Calculated properties

formula  symmetry  system  functional  remark  result
•Ga≡As3 defect near the HfO₂/GaAs(110) interface  -  1.0 Å into the GaAs from interface 1, the upper (110) face of GaAs against HfO2, total charge +1, reaction: Ga-H + H on an anion → bare Ga + H2  hybrid DFT (HSE06)  one path at one site in one model; the reactants have a lower arrangement; not checked against measurements  EIS relative to isolated DB⁰ + H₂(g) + h⁺ at the GaAs VBM -1.10 eV
a-InGaZnO₄ with 6.9 surface OH sites per nm²  -  band of the O-H stretch of weakly hydrogen-bonded OH bonded to two Zn (the lower in wavenumber of 2 such; one mode per cell) at the reacting site before the step O-MoO2Cl* + H2O → O-MoO2(OH)* + HCl (earlier: MoO2Cl2 binds at O-H and loses Cl as HCl), cell area 1.2 nm²  rev-vdW-DF2  not checked against measurements; one small patch, and a learned potential made the glass  infrared band strength per cell for out-of-plane polarisation 6.4 km/mol
amorphous indium zinc oxide with an atomic In:Zn ratio of 2:1  -  In atom (bonded to 5 O at 2.06 to 2.28 Å), pristine, quenched model 4  DFT (r2SCAN)  such values missed their lab check, which had only other elements; a learned potential made the glass; the sign means little, as η is near 1  ¹¹⁵In quadrupole coupling C_Q (eQV_zz/h) -196 MHz; EFG tensor asymmetry 0.99
4-layer stack of BN in Ab Ca Ac Cb stacking  -  registry given bottom first, anions in caps  optB86b-vdW  not checked against measurements; this method probably binds layers somewhat too strongly  Eb per interface 25.30 meV/Å^2
hexagonal WS₂  P6₃/mmc, No. 194  polytype 2H, tensile axis [21̄1̄0], other σij = 0  optB88-vdW  the structure may change to another form before the highest stress  true tensile stress at 15.3% strain 17.7 GPa; true tensile stress at 15.6% strain 17.8 GPa; true tensile stress at 16.2% strain 18.1 GPa; true tensile stress at 16.9% strain 18.3 GPa; true tensile stress at 17.5% strain 18.3 GPa; true tensile stress at 20% strain 19.1 GPa
Al₂O₃/Al₀.₂₅Ga₀.₇₅N(0001)  -  Al atom (bonded to 3 N at 1.87 to 1.88 Å and 1 S at 2.25 Å; bonded to the added S; 1.7 Å into the Al0.25Ga0.75N from the interface at the N face (000-1) of Al0.25Ga0.75N) at an N dangling bond (backed by three Al) with S in place of the N (charge 0; 0.7 Å into the Al0.25Ga0.75N from the interface at the N face (000-1) of Al0.25Ga0.75N) in a stack  hybrid DFT (HSE06)  one small model of the interface; the glass has partly ordered  ground-state Al partial charge from intrinsic atomic orbitals 0.96 e
Ge–O bond-breaking reaction in aqueous OH⁻ etching of SiGe oxide, modeled by the Ge(OH)₃-OSiH₃ cluster  -  microsolvated with 1 extra H2O, 1 mol·L⁻¹ etchant, associative (via adduct)  ωB97M-V/C-PCM//B3LYP-D4  this method missed its lab check; the change with temperature is unreliable; with so few waters the barrier may be far off  per-bond log10 TST rate (rate in s⁻¹) for 1 M etchant at T = 80 °C 9.1
monoclinic HfO₂  -  Ti–Mg complex (TiHf–MgHf), total spin moment of 0 μB in the -2 charge state and 1 μB in the -3 charge state  hybrid DFT (HSE06)  the pair isn't bound at some charges; such values missed their lab check  Franck–Condon relaxation energy in charge state -2 after a vertical transition from charge state -3 1.05 eV; dimensionless Huang–Rhys coupling constant S for the defect relaxing in charge state -2 from its charge -3 geometry 18; effective phonon frequency ħΩ for charge state -2 in the -2/-3 configuration coordinate diagram 52 meV; Franck–Condon relaxation energy in charge state -3 after a vertical transition from charge state -2 1.08 eV; dimensionless Huang–Rhys coupling constant S for the defect relaxing in charge state -3 from its charge -2 geometry 19; effective phonon frequency ħΩ for charge state -3 in the -2/-3 configuration coordinate diagram 50 meV
amorphous indium zinc oxide with an atomic In:Zn ratio of 1:2  -  O atom (bonded to 2 In and 2 Zn; 2.74 Å from the defect) at an O vacancy holding two H (charge +2; as one H on metal and a hydroxyl; the missing O was bonded to 2 In and 2 Zn; nearest metals In at 2.1 Å, Zn at 2.1 Å, Zn at 2.4 Å, In at 2.8 Å and Zn at 3.0 Å)  HSE06 on r2SCAN geometries  such values missed their lab check; a learned potential made the glass; the sign means little, as η is near 1  ¹⁷O quadrupolar coupling constant C_Q 1.88 MHz
orthorhombic Si₂CN₄  Aea2, No. 41  Cu substituting for Si (CuSi)  r2SCAN with HSE06 band edges  such peaks were too low in GaN; this method missed its lab check on levels  peak photon energy emitted if electron capture by the -1 charge state is radiative 2.53 eV
AlN(0001), with three F for every four top Al atoms  -  surface Al atom (bonded to F and 3 N; 1.7 Å below the adsorbate-free surface's top heavy atom) beside intact adsorbed HBr, coverage 1.00 per nm²  r2SCAN ΔSCF on r2SCAN+rVV10 geometries  its lab check passed, but had no case like this; the slab has an unscreened polarization field; the slab's own field lowers the top's lines by roughly 0.55 eV against the substrate's; at best metastable, as a reacted form is lower; a bond of the surface opens  Al 2p3/2 chemical shift referenced to the substrate's own Al 2p3/2 line -0.32 eV; initial-state contribution to the Al 2p3/2 core-level shift relative to the substrate peak -0.73 eV
adsorbate-free hexagonal La₂O₃(0001)  -  N atom (bonded to H and 2 Si, and to La of the surface) of intact adsorbed SiMe3(NHSiMe3), coverage = 0.83/nm2  r2SCAN on r2SCAN+rVV10 geometries  -  ground-state Bader charge of N -1.97 e
beta-Ga₂O₃  C2/m, No. 12  Ag substituting for Ga (AgGa), charge -1, spin 1/2, on the Ga site with 6 O at a mean 2.00 Å, about C1 symmetry, nucleus: Ga with 6 O at 1.90 to 2.09 Å, 3.08 Å from the atom with the most spin  r2SCAN on HSE06 geometries  the isotropic part lacks core polarization; in a test radical the isotropic part was over 25% off the all-electron value  isotropic hf interaction constant a of ⁶⁹Ga -15.9 MHz; dipolar hyperfine coupling T(⁶⁹Ga) (A∥ = A_iso + 2T) 0.33 MHz
the gas-phase ion-pair formation e⁻ + WO(NMe2)2 → WO(NMe2)⁻ + NMe2⁺ (rearranged) + e⁻  -  -  PBE0-D3(BJ)//ωB97X-D3(BJ)  not checked against measurements; a ground state's spin is unsure  thermochemical threshold Eth(0 K) 8.90 eV
*MoI₄ + *H → *MoI₃ + *HI on MoSi₂(101̄1) (hexagonal, Si-terminated)  -  -  r2SCAN+rVV10//rev-vdW-DF2  the same calculation in rev-vdW-DF2 missed its lab check; the surface itself rearranges; the path's real top is probably higher; only an estimate, as no saddle converged; further bonds break past the saddle  activation energy relative to the separately adsorbed reactants 1.31 eV
amorphous In-Ga-Zn oxide (In:Ga:Zn = 1:3:6)  -  Zn atom (bonded to 4 O; to 5 O without the defect; 3.75 Å from the defect) at interstitial H (charge -1; as a hydroxyl; nearest metals Zn at 2.6 Å, Zn at 2.7 Å, Zn at 2.9 Å, Ga at 3.0 Å and In at 3.2 Å)  DFT (r2SCAN)  not checked against measurements; a learned potential made the glass; it may ionize in a larger cell; metals trap two of the electrons, and in HSE06 such forms are almost never as stable as charge +1; without the cell's charged background, about 0.2 eV higher per unit of positive charge; with the core hole its sign may differ  initial-state ΔBE(Zn 1s) vs. the Zn mean in the defect-free film -0.23 eV; Zn 1s binding energy shift in the initial-state approximation, relative to the same atom without the defect 0.06 eV
α-quartz SiO₂  -  Na–Ge complex (Naᵢ–Ge_{Si}), charge 0, spin 1/2, about C1 symmetry, nucleus: O with 1 Si at 1.60 Å, 1 Ge at 1.91 Å and 1 Na at 2.41 Å, 1.91 Å from the atom with the most spin  PBEsol on HSE06 geometries  this charge is never the stable one  ¹⁷O Fermi contact term -116 MHz; ¹⁷O anisotropic HFCC A_aniso (A∥ = A_iso + 2A_aniso) -27.6 MHz; oxygen-17 quadrupole coupling constant (QCC) 4.02 MHz; spin-up minus spin-down electron count in the atom's Voronoi cell 0.177 electrons
monoclinic ZrO2  P21/c  Ga on Zr's site next to Nb on Zr's site, charge +1, spin 1/2, about C1 symmetry, nucleus: Zr with 7 O at 2.04 to 2.31 Å, 2.31 Å from the atom with the most spin  hybrid DFT (HSE06)  a lower, rearranged state exists; the isotropic part is numerically unsure by about 3 MHz; the isotropic part lacks core polarization  isotropic hyperfine parameter a for zirconium-91 9.19 MHz
cubic diamond (C)  -  S–Al complex (SC–AlC), charge -1, atom: Al with 3 C at 1.74 to 1.75 Å and 1 S at 1.99 Å, part of the defect  HSE06 ΔSCF on r2SCAN geometries  such values missed their lab check, which had only other elements; one k-point can split like atoms by about 0.3 eV  ΔEB(Al 2p) relative to Al_C (q = -1) 0.62 eV
zircon (ZrSiO₄)  -  La substituting for Zr (LaZr)  r2SCAN with HSE06 band edges + a polaron self-interaction correction  this method missed its lab check on levels  ZPL (e⁻ capture at q = 0) 5.66 eV; E_rel (e⁻ capture at q = 0) 1.07 eV; average phonon energy ⟨ħω⟩ for electron trapping at a defect of charge 0 72 meV; lower limit of the Huang-Rhys parameter for electron capture at q = 0 14.8; classical activation energy for non-radiative electron capture by a centre of charge 0 4.91 eV; PL band width W(300 K) for electron capture by the 0 state 0.70 eV
4H-SiC  P63mc  vanadium (V, which isn't a vacancy) on Si's site next to a vacancy of C, on the hexagonal site of C and the hexagonal site of Si, net spin 1 μB at charge 0 and 0 μB at charge -1  DFT (r2SCAN)  the spin is unsure; such energies were too low in their lab check  Eem for electron capture at q = 0 (vertical, if radiative) 0.83 eV; Franck-Condon photoionization energy for electron release from charge -1 1.80 eV; Eem^vert (h⁺ capture, initial q = -1) 0.81 eV; vertical photoionization energy for hole emission from charge state 0 1.78 eV
In-Ga-Zn oxide (amorphous, 1:1:4 metal atomic ratio)  -  Zn atom (bonded to 4 O at 1.91 to 2.09 Å), pristine, quenched model 5  HSE06 on r2SCAN geometries  such values missed their lab check; a learned potential made the glass  C_Q (e²qQ/h) of ⁶⁷Zn 46.8 MHz
gas-phase dissociative electron attachment e⁻ + LaCp2H → LaCp2⁻ + H  -  -  PBE0-D3(BJ)//ωB97X-D3(BJ)  not checked against measurements; a ground state's spin is unsure  thermochemical threshold Eth(0 K) 2.29 eV
elementary step Al(N(CH₃)₂)2* + NiCl₂* → Al(N(CH₃)₂)2Cl* + NiCl* over Ni₂Al₃(101̄1) with Al termination  -  -  r2SCAN+rVV10//rev-vdW-DF2  the same calculation in rev-vdW-DF2 missed its lab check  activation energy relative to the separately adsorbed reactants 0.76 eV